First-principles data

compound & case & theory & remark & result \\
\hline
bare Mo(110) & band of the bend of CH bonded to two C and Mo (mixed with the bend of CH bonded to two C and two Mo; the 3rd highest in wavenumber of 6 such; 2 modes per cell) at the reacting site after the step aniline → NHPh* + H* (aniline dissociates at a bond to H), 1.1 nm² cell & r²SCAN+rVV10 & such values missed their lab check in r2SCAN+rVV10; the product may have lower forms & harmonic wavenumber of the band's lowest mode 1086 cm-1; harmonic wavenumber of the band's highest mode 1095 cm-1 \\
diffusion of H in bulk bcc Nb & - & r²SCAN & this method missed its lab check & migration barrier of the interstitial H 0.15 eV \\